4H-SiC (space group P63mc), Pt on C's site, 4H polytype, quasi-cubic (k) C site, neutral; r2SCAN meta-GGA; on-site force constant of Pt along the softest direction: 20.7 eV/Å²; intermediate principal value of the onsite force-constant tensor Φii of the platinum atom: 20.7 eV/Å²; Pt self-force constant along the stiffest principal axis: 26.7 eV/Å²
diamond cubic elemental silicon, Pt_Si center, net charge: +1, unpaired electrons: 1; r2SCAN meta-GGA (remark: rough, as its electronic state depends on the k-points); on-site force constant of Pt along the softest direction: 12.9 eV/Å²; intermediate principal value of the onsite force-constant tensor Φii of the platinum atom: 12.9 eV/Å²; Pt self-force constant along the stiffest principal axis: 14.9 eV/Å²
germanium-I, Pt_Ge center, charge state q = 0; r2SCAN meta-GGA (remark: rough, as its electronic state depends on the k-points); on-site force constant of Pt along the softest direction: 12.2 eV/Å²; intermediate principal value of the onsite force-constant tensor Φii of the platinum atom: 12.2 eV/Å²; Pt self-force constant along the stiffest principal axis: 16.8 eV/Å²
C (space group Fd-3m), Pt on C's site, charge +2; HSE06 hybrid DFT (remark: from a small supercell, whose images affect the defect strongly); onsite force constant Φii of the platinum atom along any direction: 48.7 eV/Å²
IGZO (space group R3m, #160), Pt_Zn center, ordered structure, charge state +2, 2 unpaired electrons; DFT (PBEsol) (remark: its small supercell probably lowers the symmetry); on-site force constant of Pt along the softest direction: 16.0 eV/Å²; intermediate principal value of the onsite force-constant tensor Φii of the platinum atom: 17.3 eV/Å²; Pt self-force constant along the stiffest principal axis: 34.1 eV/Å²